Formula & Symmetry & Theory & Calculated bandgap energy [eV] \\
\hline
cubic Co$_{8}$IrS$_{8}$ & No. 225 & HSE & 0.00 \\
monoclinic K$_{3}$Pu(PO$_{4}$)$_{2}$ & No. 11 & HSE & 3.64 \\
orthorhombic AgMgF$_{3}$ & No. 62 & HSE & 4.26 \\
Pb2(C2O4)Cl2 & C2/m & HSE & 4.29 \\
Fe1 Mg1 O6 Si2 & C2/c, monoclinic & HSE & 3.47 \\
C29H28O4 & I-4 & HSE & 4.82 \\
La3BiS6 & Cmc21 & HSE & 2.26 \\
Rb2Po5 & C2/m & HSE & 0.00 \\
monoclinic Au$_{7}$Zn$_{2}$Al & No. 15 & HSE & 0.00 \\
tetragonal Hg$_{2}$PaBr$_{5}$ & No. 139 & r2SCAN+rVV10 & 0.00 \\
AuAsSe & P21/c & HSE & 0.94 \\
rhombohedral Li$_{6}$TlNbO$_{6}$ & No. 166 & HSE & 4.58 \\
monoclinic Ca$_{2}$AgP & No. 11 & r²SCAN & 0.32 \\
monoclinic Ge$_{13}$Si$_{18}$P & No. 6 & r²SCAN & 0.00 \\
MgPd14Au & Amm2 & r²SCAN & 0.00 \\
PbZrGeO5 & C2/c & r²SCAN & 3.55 \\